| formula | space group | case | method | remark | result |
|---|---|---|---|---|---|
| hafnon (hafnium silicate) | - | Va$_\text{O}$–Ti$_\text{Hf}$ complex, charge -2, spin 1, about Cs symmetry, nucleus: O with 1 Si at 1.61 Å, 1 Hf at 2.17 Å and 1 Ti at 2.21 Å, 2.21 Å from the atom with the most spin, mean of 2 alike | r²SCAN on HSE06 geometries | in a test radical the isotropic part was over 25% off the all-electron value | isotropic ¹⁷O hyperfine coupling a 1.16 MHz; axial ¹⁷O hyperfine coupling b (A∥ = a + 2b) -0.62 MHz |
| TaTiN$_2$ | I4$_1$/amd | vacancy-mediated Bi diffusion, ordered-alloy cell, substitutional defect at N as a complex with a N monovacancy | DFT-r2SCAN | not checked against measurements | solute-vacancy binding energy (positive if they attract) 0.57 eV |